Computed values

| Crystal | Functional | Result |
|---|---|---|
| Σ = 13 (320) boundary in copper | DFT (r2SCAN) | boundary energy 0.849 J/m²; excess volume 0.282 Å |
| the insertion of SiHCl into H3Si-NH2 | CCSD(T) (PySCF, basis: cc-pV(T+d)Z) | binding energy of the complex 83.84 kJ/mol |
| H₃Si-SiH₃ bond activation by insertion of Al(NH₂) | CCSD(T) at the basis limit | insertion barrier 121.69 kJ/mol; reaction energy -96.83 kJ/mol; singlet-triplet gap of the attacker 251.27 kJ/mol |
| H₃Si-SiH₂CH₃ bond activation by insertion of CHF | CCSD(T) at the basis limit | insertion barrier 8.56 kJ/mol; reaction energy -347.88 kJ/mol |
| Pb hopping along Si⁰-Ge(for Si²⁺)-O at a rough Si(001)/SiO2 interface (entry 3: Si-Si 2.34 Å, Si-O-Si 128°) at +2.5% strain | PET-MAD (a learned potential) | energy change in the hop -1.82 eV |
| a-Ti₀.₅₀(Si,Ge)0.50/Si₀.₅Ge₀.₅ contact sample #3 with Si-site P (plane 1, site #1, neighbors 1 × Ti, 1 × Ge, 2 × Si) | HSE06 (VASP, unrelaxed, k points: 2) | segregation energy from the bulk -1.16 eV; shift of the electron barrier -0.215 eV |
| Sb for Si in plane 2 (site 4, with 4 Si as neighbours) at a contact of amorphous Mo0.33Si0.67 on Si, sample 2 | DFT (r2SCAN) | volume added by the dopant 9.49 Å³; energy left once the dopant is taken out 0.020 eV; volume change left once the dopant is taken out, in size 0.17 Å³ |
| Ru(20-23) GB with O_i at site 1 and O_i at site 3 | DFT (r2SCAN) | segregation energy per defect -1.66 eV; excess volume 0.844 Å |
| silicon jump along the NH-Si⁴⁺-O linkage in model A of the interface between (001) silicon and SiO₂ (NH in place of one oxygen atom, around site 28, Si-O-Si bond angles of 148° and 148°) | hybrid DFT (HSE06) | energy change in the hop -0.560 eV; migration barrier 0.72 eV |
| a Σ11(113) grain boundary in Cu with C in hole 1, in a 3-fold cell | HSE06 (VASP, on a learned potential's structure, coarse mesh) | segregation energy per defect -0.54 eV |
| reaction in which F(H₃SiO)₂Si–CF₃ eliminates CF₂ | MP2 (Psi4, basis: jun-cc-pV(Q+d)Z) | reaction energy 0.594 eV |
| sample 3 of the contact of amorphous Pt₀.₅₀Si₀.₅₀ on silicon with Si replaced by P at plane 3, site 1 (4 Si neighbours) | HSE06+SOC | segregation energy from the bulk -1.18 eV; shift of the electron barrier -0.690 eV |